underdense amorphous InGaZnO₄ of density 5.24 g/cm³, O atom (bonded to 2 Ga and 1 Zn; 2.74 Å from the defect) at an O vacancy (charge 0; the missing O was bonded to 2 In and 2 Zn; nearest metals In at 2.1 Å, In at 2.1 Å, Zn at 2.5 Å, Zn at 2.6 Å and Ga at 3.7 Å) by LAK on r²SCAN geometries (remark: such values missed their lab check; a learned potential made the glass; includes a lasting rearrangement of the glass; the sign means little, as η is near 1) -> C_Q(¹⁷O) -3.62 MHz